Computed values

1. freestanding HfO2 membrane with (001) faces and 6 cation layers, derived from the monoclinic P21/c polymorph, 1 O replaced by 2 Cl apiece on each surface per 26 Å² cell: r²SCAN+rVV10 (remark: not checked against measurements) mean nearest-neighbor cation–anion distance in cation layer 1 from the surface (two-face average) 2.145 Å, mean nearest-neighbor cation–anion distance in cation layer 2 from the surface (two-face average) 2.142 Å, mean nearest-neighbor cation–anion distance in cation layer 3 from the surface (two-face average) 2.126 Å
2. unsupported 5-cation-layer ZrO2 (101) slab cleaved from the tetragonal P42/nmc phase, orientation given for a 3.6 × 3.6 × 5.2 Å bulk cell, each surface carrying 1 adsorbed H2O per 45 Å²: r²SCAN+rVV10 (remark: not checked against measurements) mean nearest-neighbor cation–anion distance in cation layer 1 from the surface (two-face average) 2.133 Å, mean nearest-neighbor cation–anion distance in cation layer 2 from the surface (two-face average) 2.158 Å, mean nearest-neighbor cation–anion distance in cation layer 3 from the surface (two-face average) 2.159 Å